Relaxed structures from a DFT study of a free-standing (111) film of 5 cation layers cut from non-polar orthorhombic (Pbcn) Hf0.5Zr0.5O2; indexed on a 4.9 × 5.7 × 5.2 Å cell, Hf and Zr in alternate planes, at +1.5% biaxial strain, bare

They can include metastable forms, forms that only their symmetry keeps from distorting, and reference structures, such as a clean host or a free molecule. Many lattices were held, and may come from another functional. Learned potentials proposed many of the starting structures, and made any amorphous part.

A film (10 Hf, 40 O and 10 Zr atoms), relaxed in r2SCAN+rVV10:
60
Lattice="7.2928 0 0 -3.4601 6.8314 0 0 0 27.3" pbc="T T F"
O 4.298 0.275 6.979
O 1.359 0.934 7.179
O 3.149 5.229 7.212
O -0.487 4.302 7.424
Hf 1.205 5.386 7.862
Zr -2.415 5.791 7.918
Hf 3.178 1.478 8.141
Zr -0.161 2.258 8.162
O 1.724 3.134 8.531
O 5.052 2.312 8.562
O -0.488 6.504 9.041
O -0.014 0.382 9.169
O 4.651 4.799 9.692
O 1.731 5.437 9.882
O -0.312 2.983 10.1
O 3.167 1.958 10.303
Hf 4.97 2.998 10.588
Zr 1.598 3.434 10.726
Hf 3.526 6.209 10.911
Zr 0.118 6.629 11.041
O 5.441 0.835 11.322
O -1.882 6.642 11.54
O 3.368 4.209 11.731
O 0.483 4.879 11.998
O 1.142 2.413 12.464
O 5.559 3.123 12.656
O 3.458 0.739 12.959
O 3.455 6.508 13.112
Hf 1.467 0.674 13.47
Zr 5.367 1.147 13.539
Hf 0.058 3.851 13.714
Zr 3.948 4.326 13.779
O -1.475 5.341 14.113
O 1.952 4.303 14.305
O -0.105 1.889 14.581
O 4.299 2.611 14.821
O 4.953 0.133 15.28
O 2.084 0.805 15.503
O 3.835 5.245 15.714
O -0.003 4.181 15.905
Hf 1.847 5.2 16.225
Zr -1.551 5.626 16.324
Hf 3.828 1.553 16.524
Zr 0.457 2.007 16.661
O 2.271 3.063 16.928
O 5.724 2.038 17.146
O 0.27 6.395 17.366
O 0.802 0.225 17.592
O -1.836 4.633 18.093
O 2.496 5.332 18.219
O 3.697 1.867 18.681
O 0.345 2.745 18.697
Hf 5.573 2.715 19.071
Zr 2.249 3.512 19.134
Hf -2.879 5.978 19.297
Zr 0.754 6.455 19.429
O 5.897 0.759 19.835
O 4.12 4.036 20.074
O -1.194 6.603 20.063
O 1.185 4.748 20.321
